Calculated properties

Crystal; Symmetry; Functional; Remark; Result
Ir8In; I4/mmm; r²SCAN; -; "ε″ (interband, 0.5 eV) 185; ε″ (interband, 0.75 eV) 147; ε″ (interband, 1 eV) 73; ε″ (interband, 1.25 eV) 49; ε″ (interband, 1.5 eV) 44; ε″ (interband, 2 eV) 35"
monoclinic Ba3(UO2)2(As2O7)(AsO4)2; C2/c; r²SCAN; -; "As–O nearest-neighbor distance 1.66 Å; U–O nearest-neighbor distance 1.79 Å; Ba–O nearest-neighbor distance 2.69 Å"
anti-cotunnite Mg2Sn; -; r²SCAN; -; Mg–Sn nearest-neighbor distance 2.81 Å
monoclinic Y4SbPSe2; P2/m; r2SCAN+rVV10; -; "ε″ (interband, 0.5 eV) 11; ε″ (interband, 0.75 eV) 4.4; ε″ (interband, 1 eV) 8.2; ε″ (interband, 1.25 eV) 4.0; ε″ (interband, 1.5 eV) 2.7; ε″ (interband, 2 eV) 3.7"
triclinic C16H12FNO5S; P-1; r2SCAN+rVV10; -; "electron DOS effective mass 7.3 m_e; conduction band effective density of states Nc at 300 K 5e+20 cm^-3; energy separation between the two lowest conduction bands 0.00 eV; mh* 34 m_e; valence band DOS mass 9.7 m_e; Nv at 300 K 7.5e+20 cm^-3"
orthorhombic HfPd6Ge; Cmmm; r²SCAN; metallic, and in good metals electrons carry most of the heat; "Pugh's ductility index (B/G) 2.90; speed of sound (longitudinal) 4.65 km s⁻¹; speed of sound (transverse waves) 2.26 km s⁻¹; average sound velocity 2.54 km s⁻¹; TD 304 K; theoretical minimum κL 0.83 W/(m K)"
hexagonal FeNiP; P-62m; r²SCAN; -; "free-carrier plasma frequency 2.15 eV; rms Fermi velocity ⟨v_F²⟩^(1/2) 1.92 ×10⁵ m/s; figure of merit ρ0λ 22.4 ×10⁻¹⁶ Ω m²; ωp,min 1.97 eV; maximum Drude plasma frequency 2.23 eV; best-axis ρλ 21.4 ×10⁻¹⁶ Ω m²"
triclinic La2MoO4(SeO3)2; P-1; r²SCAN; -; "shear modulus of elasticity 32.4 GPa; E-modulus 83.1 GPa; transverse contraction ratio 0.28; theoretical density 5.01 g/cc; B 62.2 GPa; universal anisotropy index A^U 0.55"
monoclinic Tl2Pb2NpO6; C2/m; HSE06; -; computed band gap 2.86 eV
orthorhombic Ca3Pd3Zn2; Cmcm; r²SCAN; -; "average atomic basin volume of calcium from Bader analysis 14.6 Å³; average atomic basin volume of palladium from Bader analysis 29.1 Å³; average atomic basin volume of zinc from Bader analysis 18.7 Å³"
hexagonal Sr2NiAgP2; P-6m2; r²SCAN; -; "reflectance (λ = 450 nm) 33 %; reflectance (λ = 550 nm) 35 %; reflectance (λ = 633 nm) 30 %; reflectance (λ = 650 nm) 27 %"
NdMn4Al8; I4/mmm; r²SCAN; With all its spins parallel, the crystal lies 7.5 meV per spin above this order in r2SCAN, which is far less than in the model. So its spins don't follow the model, and none of these values can be relied on; mean Mn spin moment together with the spin it induces in its surroundings 2.68 μB
tetragonal Au2Zn; I4/mmm; r²SCAN; metallic, and in good metals electrons carry most of the heat; "Pugh's ductility index (B/G) 8.42; speed of sound (longitudinal) 3.22 km s⁻¹; speed of sound (transverse waves) 1.03 km s⁻¹; average sound velocity 1.18 km s⁻¹; TD 138 K; theoretical minimum κL 0.46 W/(m K)"
triclinic V4O5F7; P1; r2SCAN+U; -; average electron effective mass 2.40 m_e
triclinic SrV(BO3)2; P-1; r2SCAN+U; -; "Pugh's ductility index (B/G) 2.35; speed of sound (longitudinal) 6.99 km s⁻¹; speed of sound (transverse waves) 3.64 km s⁻¹; average sound velocity 4.07 km s⁻¹; TD 544 K; theoretical minimum κL 1.6 W/(m K)"
Li6PoO6; R-3m; r²SCAN; -; "distance to the convex hull 0.0 meV atom⁻¹; cohesive energy per atom 3.99 eV per atom; theoretical density 3.98 g/cc; formation energy with SOC -1.729 eV per atom"